First-principles data

[r2SCAN+rVV10] monoclinic (P21/c) ZrO2 with Sn on 12.5% of the cation sites, stress-free, one quasi-random Zr28Sn4O64 cell: effective coordination of Sn atoms = 6.5, mean bond length around Sn = 2.113 Å, effective coordination of Zr atoms = 6.7, mean bond length around Zr = 2.140 Å, effective coordination of O atoms = 3.4, mean bond length around O = 2.138 Å